Calculated properties

Within HISS+SOC, RbKBi<sub>2</sub>F<sub>8</sub> (C2/m) is found to have a theoretical lowest direct band-gap energy E<sub>dir</sub> of 5.986 eV.
MgCdSSe (P4/mmm) was studied in r²SCAN (remark: without LO-TO splitting), where its highest-frequency Γ mode without LO–TO splitting equals 232 1/cm.
Cs<sub>2</sub>AcLaSe<sub>2</sub>S<sub>2</sub> (P2/m) was studied in HSE, where its average bond length from S to its 3 closest atoms equals 2.980 Å and its average bond length from Se to its 3 closest atoms equals 3.080 Å.
Within PET-OMat-S (machine-learned potential), Ba<sub>2</sub>CuZn (R3m) is found to have a C<sub>44</sub> of 1.54 GPa, an isotropic Poisson ratio (VRH) of 0.268, a v<sub>L</sub> (polycrystal) of 1.835 km/s, a v<sub>t</sub> (polycrystal) of 1.033 km/s and a Debye temperature Θ<sub>D</sub> from the average sound velocity of 101.3 K.